Compound & Symmetry & Case & Theory & Remark & Result \\
\hline
amorphous In-Ga-Zn oxide (In:Ga:Zn = 4:1:1) & - & In atom (bonded to 6 O at 2.12 to 2.28 Å) (the higher in coupling of 2 such), defect-free, quenched sample 6 & r²SCAN with semicore states & such values missed their lab check, which had only other elements; a learned potential made the glass & ¹¹⁵In quadrupolar coupling constant C_Q 180 MHz \\
reaction 3 Hf(N(CH3)2)4(g) + 9/2 N2H4(g) → Hf3N4(s) + 12 CH3NCH2(g) + 15/2 H2(g) + 5 NH3(g) & - & - & RPBE//rev-vdW-DF2 & this method missed its lab check, putting depositions too far uphill & reaction energy without zero-point or thermal corrections 2.29 eV; Gibbs reaction energy at 200 °C, all gases at 1 bar each -11.26 eV; Gibbs reaction energy at 300 °C, all gases at 1 bar each -13.54 eV; Gibbs reaction energy at 400 °C, all gases at 1 bar each -15.83 eV \\
surface reaction Si$_2$Cl$_6$* → SiCl$_2$SiCl$_3$* + Cl* on silicon-terminated CoSi$_2$(111) precovered with 3.4 acac/nm² & - & 1.49 nm² cell, acac: acetylacetonate & harmonic transition-state theory on rev-vdW-DF2 & this method missed its lab check on clean surfaces' barriers; the surface itself rearranges; the layer rearranges into a lower form than its reference; the layer has a lower arrangement that the search missed; counts from the reactant's rearranged layer; the top may be too high, as its layer is in a higher form than the reactant's; the barrier may be too low, as DFT didn't follow the whole path; may be too fast, as any rise to the separated fragments isn't counted & log10 k$_{fwd}$ (s⁻¹) at 200 °C 2.4; log10 k$_{fwd}$ (s⁻¹) at 300 °C 4.3; log10 k$_{fwd}$ (s⁻¹) at 400 °C 5.6 \\
amorphous 5:1:3 indium-gallium-zinc oxide & - & In atom (neighbours O at 2.12, 2.12, 2.16, 2.19, 2.33 and 2.46 Å; nearest metal Zn at 3.23 Å; 3.67 Å from the defect) at interstitial H (charge +1; as a hydroxyl; nearest metals Ga at 2.3 Å, In at 2.5 Å, Ga at 2.8 Å, In at 2.9 Å and Zn at 3.0 Å) & LAK on r²SCAN geometries & such values missed their lab check, which had only other elements; a learned potential made the glass; includes a lasting rearrangement of the glass & ¹¹⁵In quadrupolar coupling constant C_Q 218 MHz; quadrupolar asymmetry 0.74 \\
Si$_2$N$_2$O & Cmc2$_1$ & fluorine dopant on an oxygen site next to a fluorine dopant on an oxygen site, ground-state configuration in each charge state & DFT-HSE06 & not checked against measurements & defect relaxation volume for q = 0 -4.6 Å³; rate of change of formation energy with (001) in-plane biaxial tensile strain at charge 0 156 meV/%; ∂E$_{form}$/∂ε for [100] uniaxial loading with free lateral relaxation, tensile strain positive, charge 0 136 meV/% \\
bare (10$\bar{1}$0) facet of AlN & - & band of the antisymmetric C-H stretch of CH3 bonded to N (mixed with the C-H stretch of CH3 bonded to N; the 3rd highest in wavenumber of 3 such; 2 modes per cell) at the reacting site after the step Hf(NMe2)4 → Hf(NMe2)3* + NMe2*, cell area 0.9 nm² & r²SCAN+rVV10 & the product may have lower forms & d$_{avg}$ of the bonds involved in the stretching mode 1.103 Å; Cartesian harmonic force constant k coupling the two atoms along their bond 26.8 eV/Å²; weight of the assigned motion in the band 75 % \\
bare Rh(111) & - & band of the C-C stretch of CH3 bonded to C (2 modes per cell) at the reacting site after the step ZnEt2 → ZnEt* + Et*, 1.0 nm² cell & rev-vdW-DF2 & such values missed their lab check in r2SCAN+rVV10; the product may have lower forms & intensity-weighted mean harmonic frequency 988 1/cm \\
ZnGaInO$_4$ & P2/m & lithium dopant on a zinc site next to a tungsten dopant on an indium site, Ga and Zn ordered in rows, charge 0, spin 1, on the In site with 6 O at a mean 2.19 Å, about C1 symmetry, nucleus: In with 6 O at 2.14 to 2.23 Å, 3.33 Å from the atom with the most spin, mean of 2 alike & DFT-HSE06 & sensitive to the k-mesh; the isotropic part lacks core polarization & indium-115 isotropic HFC constant 228 MHz; anisotropic ¹¹⁵In hyperfine interaction constant b (A∥ = a + 2b) 2.55 MHz \\
α-cristobalite SiO2(101) with 4.9 NH2 per nm² & - & etch step (*O)3Si(NH2) + HF(g) → (*O)3SiF + NH3(g) (HF replacing NH2), 1.63 nm² cell & HSE06-D3(BJ)//r²SCAN+rVV10 & r2SCAN+rVV10 missed its lab check on barriers; the surface is metastable, as it has a lower form & reaction barrier measured from the adsorbed initial state 1.00 eV; ΔE$_{TS}$ vs. isolated reactants 0.34 eV; reverse activation energy relative to the adsorbed products 1.33 eV \\
aqueous Mo-O scission with OH⁻ as the etching species (MoO$_2$(OH)-OMoO$_2$OH cluster for MoO$_3$) & - & 3 more waters included explicitly, 1 mol dm⁻³ etchant, proceeds by hydrolysis & ωB97M-V/C-PCM//B3LYP-D4 & this method missed its lab check; includes the metal's uptake of water; the metal may hold too few waters; forms with a further bridge, which can be much lower, were left out & G$_{rel}$ of the reactant complex (RC) at 25 °C, with the infinitely separated reactants set to zero -130.9 kJ mol⁻¹ \\
amorphous 2:1:2 indium-gallium-zinc oxide & - & O atom (bonded to 1 In and 3 Zn; 3.74 Å from the defect) at an O vacancy (charge +2; the missing O was bonded to 1 In, 1 Ga and 1 Zn; nearest metals Ga at 1.9 Å, Zn at 2.0 Å, In at 2.6 Å, Ga at 3.3 Å and Ga at 3.3 Å) & DFT-r2SCAN & not checked against measurements; a learned potential made the glass; includes a lasting rearrangement of the glass; without the cell's charged background, about 0.2 eV higher per unit of positive charge; with the core hole its sign may differ & initial-state contribution to the O 1s binding energy shift from the average over O atoms in the defect-free film -0.48 eV; initial-state O 1s core-level binding energy shift relative to the same atom in the defect-free structure -0.06 eV \\
amorphous In-Ga-O with In:Ga = 1:1 & - & O atom (neighbours Ga at 1.82 Å (which has 4 O), In at 2.07 Å (5 O), In at 2.09 Å (6 O)), defect-free, melt-quenched sample 7 & LAK ΔSCF on r²SCAN geometries & not checked against measurements; a learned potential made the glass & E$_B$(O 1s) − ⟨E$_B$(O 1s, defect-free film)⟩ 0.09 eV \\